Ti₃Mn₃Si₂As (P6̄2m) | r2SCAN | D_calc 5.52 g/cm3 | energy above the lowest-energy combination of other phases 20 meV per atom | cohesion energy 4.68 eV per atom | density of states at the Fermi level 0.23 per eV per atom
C₁₆H₂O₆N₁₆Se₁₈S₂ (P1̄) | r2SCAN+D4 | B0 10 GPa
tantalum vanadium germanide (TaVGe₂) (R3) | r2SCAN | heat of formation -0.27 eV per atom
zirconium tantalum boride (ZrTaB₂) (P2₁/m), nonmagnetic calculation | r2SCAN | D_calc 9.93 g/cm3 | cohesion energy 7.30 eV per atom | density of states at the Fermi level 0.33 per eV per atom
BaFe2S4 (P4/nbm) | HSE06 | computed energy band gap 2.48 eV
CsCe(CO₃)₂ (C2/c) | r2SCAN+rVV10 | B0 56 GPa
CrMn2Pd (I-4m2) | r2SCAN | computed energy band gap 0.00 eV
barium strontium oxide (Ba₃SrO₃) (P2₁/m) | r2SCAN | D_calc 5.07 g/cm3 | energy above the lowest-energy combination of other phases 221 meV per atom | cohesion energy 4.56 eV per atom | density of states at the Fermi level 0.36 per eV per atom
Ni5SiB2 (I4/mcm), (114) surface, no spin | r2SCAN | surface energy σ 2.16 J/m²
ScHSe (P6̄m2) | r2SCAN+rVV10 | average volume per atom 13.8 Å³/atom
MgScSbO₅ (C2/c) | r2SCAN+rVV10 | D_calc 4.90 g/cm3 | energy above the lowest-energy combination of other phases 43 meV per atom | cohesion energy 5.59 eV per atom
HoCrO4 (I41/a) | r2SCAN+U | degree of spin polarisation of a current flowing in the best direction 0.00 % | maximum altermagnetic splitting ΔE_max 0.00 eV | average altermagnetic spin splitting 0.000 eV